crystal & symmetry & case & method & result \\
\hline
BaScAuTe3 & P21/m & (010) surface, 13.0 Å film & HSE06 & mean distance to the nearest neighbour 2.867 Å; distance between the film's outermost nuclei 12.31 Å; shortest distance between two atoms 2.667 Å \\
NbPtS2Se2 & Pm & 2D form, 2L & r2SCAN+D3(BJ) & mean distance to the nearest neighbour 2.456 Å; height between the outermost atoms 9.334 Å; mean spacing of the layers 5.972 Å \\
PtAu3(11-20) slab & P-6m2 & 8.4-Å-thick slab & r2SCAN & mean distance to the nearest neighbour 2.708 Å; distance between the film's outermost nuclei 7.011 Å; shortest distance between two atoms 2.582 Å \\
Rh3Sn4(100) slab & C2/m & 12.5-Å-thick slab & r2SCAN & mean distance to the nearest neighbour 2.635 Å; distance between the film's outermost nuclei 11.28 Å; shortest distance between two atoms 2.581 Å \\
Ga2NP & - & (110)-cut slab, slab thickness of about 9 Å, indexed in the ordered cell, P atoms nearest the surface replaced with Sb & PBEsol & mean distance to the nearest neighbour 2.027 Å; height between the outermost atoms 8.834 Å; distance from a replaced site to the nearest atom of the rest of the film 2.540 Å \\
IrIn3(010) slab & Cmcm & 9.6-Å-thick slab & r2SCAN & mean distance to the nearest neighbour 2.765 Å; distance between the film's outermost nuclei 8.462 Å; shortest distance between two atoms 2.736 Å \\
Mg4In4Sn & I4/mmm & (001) surface, 8.8 Å film & r2SCAN & mean distance to the nearest neighbour 2.972 Å; distance between the film's outermost nuclei 6.875 Å; shortest distance between two atoms 2.888 Å \\
TaNbGe(001) slab & Pnma & 16.9-Å-thick slab & r2SCAN & mean distance to the nearest neighbour 2.625 Å; distance between the film's outermost nuclei 15.29 Å; shortest distance between two atoms 2.587 Å \\